Calculated properties

Q: What does DFT (r2SCAN) give for an Ir dopant on a Ru site (Ir_Ru) in CRuTiV (No. 164) (x_Ir = 12.5%)?
A: The electronic density of states near the Fermi level (within about 0.4 eV) is 0.665 states/eV per atom.

Task: estimate the DFT (LDA) result for a Bi dopant on a Sn site (Bi_Sn) (4-fold site) in C₅GeSi₄Sn₂ (No. 6) (1-in-4 replacement).
Answer: electronic density of states near the Fermi level (within about 0.4 eV) 0.138 states/eV per atom

Q: What does DFT-PBEsol give for neutral antisite Ca on the Ge sublattice (Ca_Ge) in Ca₂GePd₃ (No. 166) (24-site supercell)?
A: The electronic density of states near the Fermi level (within about 0.4 eV) is 0.444 states/eV per atom.

Task: estimate the LAK result for Ge₄Si₄TaTi₂Zr (No. 21).
Answer: electronic density of states near the Fermi level (within about 0.4 eV) 0.260 states/eV per atom

Q: What does DFT-PBEsol give for a neutral Li vacancy (site 2 of 2) in Li3Sb (Pm-3m) (32-atom cell)?
A: The electronic density of states near the Fermi level (within about 0.4 eV) is 0.404 states/eV per atom.

Task: estimate the r2SCAN+rVV10 result for trinickel tetrasulfide (No. 141).
Answer: electronic density of states near the Fermi level (within about 0.4 eV) 0.576 states/eV per atom

Task: estimate the DFT (r2SCAN) result for Ir₂Sr (No. 141) ((001) biaxial strain, ε∥ = -1%).
Answer: electronic density of states near the Fermi level (within about 0.4 eV) 0.889 states/eV per atom

Q: What does DFT-PBE give for a neutral H interstitial in L12 MnZn3 (Pm-3m) (32-atom cell) (remark: not the ground state)?
A: The electronic density of states near the Fermi level (within about 0.4 eV) is 0.525 states/eV per atom, the spin polarization near EF is -26.61 %, the net spin magnetic moment per cell is 21.46 μ_B and the maximum local spin moment is 2.969 μ_B.

Q: What does DFT (r2SCAN) give for HfMoN2 (P-6m2)?
A: The electronic density of states near the Fermi level (within about 0.4 eV) is 0.511 states/eV per atom.

Task: estimate the DFT (r2SCAN) result for Sn substituting for Si in 1H-CaAlSi (P-6m2) (1 in 8).
Answer: electronic density of states near the Fermi level (within about 0.4 eV) 0.327 states/eV per atom

Q: What does PBE+D3(BJ) give for indium sesquitelluride (No. 166)?
A: The electronic density of states near the Fermi level (within about 0.4 eV) is 0.331 states/eV per atom.

Q: What does PBE+D3 give for the neutral Ge self-interstitial (Geᵢ) in CGe₃Si₄ (No. 38) (32-site supercell)?
A: The electronic density of states near the Fermi level (within about 0.4 eV) is 0.134 states/eV per atom.

Q: What does DFT-PBEsol give for a neutral H interstitial in Co (Fm-3m) (27-atom cell)?
A: The electronic density of states near the Fermi level (within about 0.4 eV) is 1.137 states/eV per atom, the spin polarization near EF is -48.62 %, the net spin magnetic moment per cell is 41.65 μ_B and the maximum local spin moment is 1.627 μ_B.

Q: What does DFT-PBEsol give for a neutral Ga vacancy in BaCuGaP2 (I-4m2) (25-atom cell) (remark: doubtful)?
A: The electronic density of states near the Fermi level (within about 0.4 eV) is 0.355 states/eV per atom.

Q: What does DFT (LDA) give for a Se dopant on a N site (Se_N) (site 2 of 4) in CHfN₄Ti₄ (No. 160) (x_Se = 25%)?
A: The electronic density of states near the Fermi level (within about 0.4 eV) is 0.435 states/eV per atom.

Task: estimate the DFT (r2SCAN) result for a neutral Cs monovacancy (V_Cs) in AgCsF₃ (No. 140) (30-site supercell).
Answer: electronic density of states near the Fermi level (within about 0.4 eV) 0.220 states/eV per atom

Task: estimate the DFT (r2SCAN) result for Cd substituting for Ag (13-fold site) in Ag2NiSn (P4/nmm) (6.25% Cd).
Answer: electronic density of states near the Fermi level (within about 0.4 eV) 0.410 states/eV per atom

Q: What does DFT-PBEsol give for a neutral Si monovacancy (V_Si) in FeB-type titanium monosilicide (32-site supercell)?
A: The electronic density of states near the Fermi level (within about 0.4 eV) is 0.553 states/eV per atom.

Q: What does DFT-PBE give for ordered Hf₀.₅Ti₀.₅Si₂ (No. 22)?
A: The electronic density of states near the Fermi level (within about 0.4 eV) is 0.344 states/eV per atom and the mixing enthalpy with respect to Fddd TiSi₂ and Fddd HfSi₂ is 25.41 meV atom⁻¹.

Task: estimate the DFT-PBE result for a neutral Ti monovacancy (V_Ti) in C₃Hf₂Ti (No. 164) (24-site supercell).
Answer: electronic density of states near the Fermi level (within about 0.4 eV) 0.290 states/eV per atom

Task: estimate the DFT (LDA) result for a neutral Au monovacancy (V_Au) (site 2 of 4) in Ag₂Au (No. 8) (36-site supercell) (remark: doubtful).
Answer: electronic density of states near the Fermi level (within about 0.4 eV) 0.245 states/eV per atom

Task: estimate the r2SCAN+rVV10 result for a neutral C monovacancy (V_C) in CNNbZr (No. 123) (32-site supercell).
Answer: electronic density of states near the Fermi level (within about 0.4 eV) 0.381 states/eV per atom

Q: What does DFT-PBEsol give for a neutral Fe monovacancy (V_Fe) in FeNi (No. 187) (36-site supercell)?
A: The electronic density of states near the Fermi level (within about 0.4 eV) is 1.079 states/eV per atom, the spin polarization near EF is -39.18 %, the net spin magnetic moment per cell is 54.2 μ_B and the maximum local spin moment is 2.539 μ_B.

Q: What does DFT-PBE give for a neutral Co-on-Ni antisite in CoNiSi4 (Pmmn) (24-atom cell)?
A: The electronic density of states near the Fermi level (within about 0.4 eV) is 0.243 states/eV per atom.